Calculations on CsKNiF6 [F-43m] with GGA-PBEsol (remark: doubtful) yield a hole effective mass (harmonic mean over directions) of 4.863 m₀.
With r²SCAN, we obtain for Sr2Ca2As2O [Cmm2] (+2% biaxial strain in the (100) plane, other dimensions held) a hole effective mass (harmonic mean over directions) of 0.410 m₀, an energy difference ΔE with respect to the unstrained lattice of 7.633 meV per atom and a half-trace of the in-plane stress tensor (compression negative) of 2.405 GPa.
With GGA-PBEsol, we obtain for Mg2ZnHgSTe3 [Pmm2] (-0.5% biaxial strain in the (001) plane) a hole effective mass (harmonic mean over directions) of 0.493 m₀, an energy difference ΔE with respect to the unstrained lattice of 0.216 meV per atom and a half-trace of the in-plane stress tensor (compression negative) of -0.223 GPa.
With GGA-PBEsol, we obtain for HfSiO4 [P-3m1] (at 2 GPa) a hole effective mass (harmonic mean over directions) of 1.317 m₀.
Calculations on lanthanum lutetium aluminum oxide (La2LuAlO6) [No. 12] (-0.8% uniaxial strain along [001]) with PBE+D3 yield a hole effective mass (harmonic mean over directions) of 1.429 m₀, an energy difference ΔE with respect to the unstrained lattice of 0.659 meV per atom and a uniaxial stress σ (positive in tension) of -2.050 GPa.
Calculations on calcium lead hafnium oxide (CaPbHf2O6) [No. 38] with LDA yield a hole effective mass (harmonic mean over directions) of 0.646 m₀.
With PBE+D3(BJ), we obtain for CuAu-ordered Ga2AsP (-4.5% biaxial strain in the (001) plane) a hole effective mass (harmonic mean over directions) of 0.149 m₀, an energy difference ΔE with respect to the unstrained lattice of 39.09 meV per atom and a half-trace of the in-plane stress tensor (compression negative) of -6.659 GPa.
With GGA-PBEsol, we obtain for Ga3Al4P2As5 [Cm] a hole effective mass (harmonic mean over directions) of 0.203 m₀.
With GGA-PBE, we obtain for Ga4Al2P3Sb3 [No. 115] (-2.4% uniaxial strain along [110]) (remark: doubtful: the gap is so narrow that the bands may be inverted) a hole effective mass (harmonic mean over directions) of 0.085 m₀.
With r²SCAN, we obtain for Li5PS4Cl2 [No. 38] a hole effective mass (harmonic mean over directions) of 1.463 m₀.
With LAK, we obtain for magnesium cadmium sulfide (MgCd2S3) [No. 31] a hole effective mass (harmonic mean over directions) of 0.673 m₀.
With r²SCAN, we obtain for InAlO3 [R-3c] a hole effective mass (harmonic mean over directions) of 6.055 m₀.
Calculations on yttrium aluminum nitride (Y5Al3N8) [No. 12] with GGA-PBEsol (remark: doubtful: this method may have relaxed the cell to another structure than the given one) yield a hole effective mass (harmonic mean over directions) of 0.426 m₀.
With rSCAN, we obtain for a sheet of InGaS2 (remark: doubtful) a hole effective mass (harmonic mean over directions) of 2.902 m₀.
Calculations on rosiaite-type CaSb2O6 with GLLB-SC yield a hole effective mass (harmonic mean over directions) of 4.558 m₀.
Calculations on barium aluminum hafnium oxide (BaAl2HfO6) [No. 123] with GGA-PBE yield a hole effective mass (harmonic mean over directions) of 2.198 m₀, a VRH shear modulus G of 117.6 GPa, an isotropic Young's modulus in the Voigt–Reuss–Hill (VRH) scheme of 291.4 GPa, a stiffness matrix element C11 of 306.7 GPa and a stiffness matrix element C12 of 166.2 GPa.
Calculations on tungsten molybdenum sulfide (WMo3S8) [No. 44] (+2.4% biaxial strain in the (010) plane, other dimensions held) with LDA yield a hole effective mass (harmonic mean over directions) of 0.606 m₀.
With optB88-vdW, we obtain for magnesium zinc oxide (Mg4Zn3O7) [No. 166] (+2.4% biaxial strain in the (0001) plane) a hole effective mass (harmonic mean over directions) of 1.310 m₀.
Calculations on cesium rubidium hydride (CsRbH2) [No. 123] with r²SCAN yield a hole effective mass (harmonic mean over directions) of 0.771 m₀.
With WC, we obtain for SnGe2Si3N8 [C2] (remark: doubtful) a hole effective mass (harmonic mean over directions) of 1.311 m₀.
Calculations on SnAsO3 [No. 225] with GGA-PBEsol yield a hole effective mass (harmonic mean over directions) of 0.882 m₀.
With GGA-PBE, we obtain for scandium indium aluminum oxide (ScIn2AlO6) [No. 8] (remark: doubtful) a hole effective mass (harmonic mean over directions) of 2.945 m₀.
Calculations on titanium oxide (TiO2) [No. 154] with r²SCAN (remark: doubtful) yield a hole effective mass (harmonic mean over directions) of 1.709 m₀. Experimentally, TiO2 (anatase, I41/amd) has a hole mass of 0.8 m_e (298 K).
With GGA-PBE, we obtain for Hf2ZrGeO8 [R3m] a hole effective mass (harmonic mean over directions) of 1.007 m₀.